{"formula": "gaseous Y(OH)(OEt)2", "case": "name: diethoxo(hydroxo)yttrium", "xc": "binary-encounter-Bethe (BEB) theory on Hartree-Fock orbitals with an ωB97M-V threshold", "remark": "not checked against measurements", "electron-impact TICS at 10 eV [Å²]": 0.136, "electron-impact TICS at 12 eV [Å²]": 0.730, "electron-impact TICS at 15 eV [Å²]": 2.41, "electron-impact TICS at 20 eV [Å²]": 6.51, "electron-impact TICS at 30 eV [Å²]": 12.7, "electron-impact TICS at 50 eV [Å²]": 18.3}
{"formula": "gaseous SnF(NH2)", "case": "name: amidofluorotin", "xc": "binary-encounter-Bethe (BEB) theory on G0W0 levels//ωB97X-D3(BJ)", "remark": "not checked against measurements", "electron-impact TICS at 10 eV [Å²]": 0.000111, "electron-impact TICS at 12 eV [Å²]": 0.502, "electron-impact TICS at 15 eV [Å²]": 1.40, "electron-impact TICS at 20 eV [Å²]": 3.14, "electron-impact TICS at 30 eV [Å²]": 5.51, "electron-impact TICS at 50 eV [Å²]": 7.45}
{"formula": "gaseous CuCl(PMe3)", "case": "name: chloro(trimethylphosphine)copper", "xc": "binary-encounter-Bethe (BEB) theory on G0W0 levels//ωB97X-D3(BJ)", "remark": "not checked against measurements", "electron-impact TICS at 10 eV [Å²]": 0.263, "electron-impact TICS at 12 eV [Å²]": 1.18, "electron-impact TICS at 15 eV [Å²]": 2.94, "electron-impact TICS at 20 eV [Å²]": 6.87, "electron-impact TICS at 30 eV [Å²]": 12.9, "electron-impact TICS at 50 eV [Å²]": 18.1}
{"formula": "gaseous AgMe", "case": "name: methylsilver", "xc": "binary-encounter-Bethe (BEB) theory on G0W0 levels//ωB97X-D3(BJ)", "remark": "not checked against measurements", "electron-impact TICS at 10 eV [Å²]": 0.352, "electron-impact TICS at 12 eV [Å²]": 0.782, "electron-impact TICS at 15 eV [Å²]": 2.11, "electron-impact TICS at 20 eV [Å²]": 4.26, "electron-impact TICS at 30 eV [Å²]": 7.05, "electron-impact TICS at 50 eV [Å²]": 9.21}
{"formula": "gaseous SiCl(NH2)", "case": "name: amidochlorosilicon", "xc": "binary-encounter-Bethe (BEB) theory on G0W0 levels//ωB97X-D3(BJ)", "remark": "not checked against measurements", "electron-impact TICS at 10 eV [Å²]": 0.0744, "electron-impact TICS at 12 eV [Å²]": 0.573, "electron-impact TICS at 15 eV [Å²]": 2.01, "electron-impact TICS at 20 eV [Å²]": 4.30, "electron-impact TICS at 30 eV [Å²]": 7.30, "electron-impact TICS at 50 eV [Å²]": 9.47}
{"formula": "gaseous RhMe(CO)2", "case": "name: dicarbonyl(methyl)rhodium", "xc": "binary-encounter-Bethe (BEB) theory on G0W0 levels//ωB97X-D3(BJ)", "remark": "not checked against measurements", "electron-impact TICS at 10 eV [Å²]": 0.370, "electron-impact TICS at 12 eV [Å²]": 1.38, "electron-impact TICS at 15 eV [Å²]": 2.93, "electron-impact TICS at 20 eV [Å²]": 6.07, "electron-impact TICS at 30 eV [Å²]": 10.9, "electron-impact TICS at 50 eV [Å²]": 14.9}
{"formula": "gaseous GaMe2(SiMe3)", "case": "name: dimethyl(trimethylsilyl)gallium", "xc": "binary-encounter-Bethe (BEB) theory on G0W0 levels//ωB97X-D3(BJ)", "remark": "not checked against measurements", "electron-impact TICS at 10 eV [Å²]": 0.366, "electron-impact TICS at 12 eV [Å²]": 1.32, "electron-impact TICS at 15 eV [Å²]": 3.82, "electron-impact TICS at 20 eV [Å²]": 9.54, "electron-impact TICS at 30 eV [Å²]": 17.2, "electron-impact TICS at 50 eV [Å²]": 22.8}
{"formula": "gaseous BCl2(NiPr2)", "case": "name: dichloro(diisopropylamino)borane", "xc": "binary-encounter-Bethe (BEB) theory on Hartree-Fock orbitals with an ωB97M-V threshold", "remark": "not checked against measurements", "electron-impact TICS at 10 eV [Å²]": 0.110, "electron-impact TICS at 12 eV [Å²]": 0.428, "electron-impact TICS at 15 eV [Å²]": 2.19, "electron-impact TICS at 20 eV [Å²]": 7.64, "electron-impact TICS at 30 eV [Å²]": 15.9, "electron-impact TICS at 50 eV [Å²]": 23.1}